Computed values

When BaAl2 (space group Fd-3m) (r2SCAN structure) is calculated with DFT-r2SCAN, the ρ₀λ product (constant mean free path approximation) is 14.9 ×10⁻¹⁶ Ω m².
When SrAu2Ga2 (space group P4/nmm) (r2SCAN structure) is calculated with DFT-HSE06, the ρ₀λ product along a (constant mean free path approximation) is 10.8 ×10⁻¹⁶ Ω m², the ρ₀λ product along c (constant mean free path approximation) is 28.1 ×10⁻¹⁶ Ω m² and the resistivity-mean free path product ρλ in the constant-λ approximation (from the orientationally averaged conductivity) is 13.6 ×10⁻¹⁶ Ω m².
We ran ωB97M-V//PBE0-D3(BJ) on the gas-phase reaction Ca(acnac)2 → Ca(acnac) + acnac (acnac: 4-methylamino-3-penten-2-onato) (remark: not checked against measurements) and found that its bond strength as the dissociation enthalpy at T = 298 K is 474.2 kJ/mol, its Gibbs free energy of reaction at 298 K and 1 bar is 415 kJ/mol, its Gibbs free energy of reaction at 500 K and 1 bar is 372 kJ/mol and its Gibbs free energy of reaction at 700 K and 1 bar is 330 kJ/mol.
We ran CCSD(T) with measured sublimation enthalpies on the reaction Ru(cymene)(tmm)(g) + 14 HCOOH(g) → Ru(s) + 28 CO(g) + 24 H2(g) (cymene: p-cymene, tmm: trimethylenemethane) and found that its Δ_rH(298 K) is 20.55 eV.
We ran LAK on r2SCAN geometries on an H that isn't a hydroxyl's at an O vacancy holding one H (charge 0; with one electron trapped on metals) in amorphous indium gallium zinc oxide with an atomic ratio of In:Ga:Zn = 1:3:2 (remark: not checked against measurements; a learned potential made the glass; such forms are almost never the stable ones; some sites may ionize in a larger cell) and found that its site-averaged isotropic hyperfine constant of ¹H (18 sites) is 72 MHz, its lowest isotropic hyperfine constant of ¹H across 18 sites is -1 MHz, its ¹H isotropic hyperfine parameter (upper end of the range over 18 sites) is 223 MHz, its spread (1 s.d.) of the isotropic hyperfine constant a_iso of ¹H among 18 sites is 73 MHz, its isotropic ¹H hyperfine coupling (mean over the 3 sites where it's bonded to 1 Ga) is 47 MHz and its isotropic ¹H hyperfine coupling (mean over the 5 sites where it's bonded to 2 Ga) is 40 MHz.
We ran DFT-HSE06 on As on Si's site next to interstitial H in alpha-quartz SiO2 (space group P3221) (charge -1, spin 1/2, about C1 symmetry, nucleus: Si with 4 O at 1.58 to 1.63 Å, 2.94 Å from the atom with the most spin) (remark: this charge is never the stable one; the isotropic part lacks core polarization) and found that its ²⁹Si Fermi contact term is -23.3 MHz and its anisotropic ²⁹Si hyperfine constant b (A∥ = a + 2b) is -1.86 MHz.
When the aqueous cleavage of the Si-N bond of Si(NHSiH3)2F-NHSiH3 (a cluster model of silicon nitride) by F⁻ (3 further explicit waters, etchant at 1 mol/L, associative path) is calculated with ωB97M-V/SMD//B3LYP-D4 (remark: this method missed its lab check; ωB97M-V's Si-N barriers are far below those from measured etch rates), the effective activation Gibbs energy at 25 °C (maximum rise above the lowest preceding minimum, reactants included) is 76.5 kJ/mol, the common logarithm of the transition-state theory (TST) rate per bond per second in 1 molar etchant at 25 °C is -0.6 and the dilute-limit log k at 25 °C (k = second-order Eyring rate constant per bond in M⁻¹ s⁻¹) is -0.6.
We ran r2SCAN-D4//ωB97X-D3(BJ) on the formation of the GeHCl⁺/Cl⁻ ion pair in electron collisions with free GeHCl2 molecules (remark: not checked against measurements) and found that its minimum energy thermochemically required for the reaction at 0 K is 8.48 eV.
When the gas-phase reaction Ru(CO)4(thf) → Ru(CO)3(thf) + CO (thf: tetrahydrofuran) is calculated with r2SCAN-D4//PBE0-D3(BJ) (remark: this method missed its lab check), the bond strength as the dissociation enthalpy at T = 298 K is 123.6 kJ/mol.
We ran r2SCAN + harmonic transition-state theory on an O vacancy near the interface of monoclinic HfO2(001) on amorphous SiO2 (0.7 Å into the monoclinic HfO2 from interface 1, total charge +1, reaction: H in the O vacancy → the vacancy + H on a nearby anion) (remark: one path at one site in one model; only H's modes are counted; no tunnelling; not checked against measurements) and found that its forward kinetic isotope effect, k_H/k_D, at 125 °C is 0.7 and its forward kinetic isotope effect, k_H/k_D, at 400 °C is 0.9.
When anatase TiO2 with 2 Ga for Ti and 2 Sb for Ti in 8 formula units (lowest arrangement found, stress-free, space group P2, the ideal anatase cell's axes a ≤ b) is calculated with DFT (LDA) (remark: the same calculation in r2SCAN+rVV10 missed its lab check), the ω_soft (E ∥ a) is 268 cm^-1, the frequency of the soft mode polarized along b is 268 cm^-1, the soft TO mode frequency for E ∥ c is 183 cm^-1, the soft-mode share of the a-axis lattice permittivity is 0.25, the soft-mode dielectric strength normalised to the sum over all polar phonons (E ∥ b) is 0.25 and the relative contribution of the soft mode to the lattice dielectric constant along c is 0.10.
We ran rev-vdW-DF2 on SiBr2I2/Mo3Si(110) (Si-terminated) (remark: this method missed its lab check) and found that its adsorption energy, with more negative values meaning stronger binding is -2.34 eV and its formation energy ΔE_f with respect to gaseous HBr, SiH4, HI and H2 is -5.15 eV.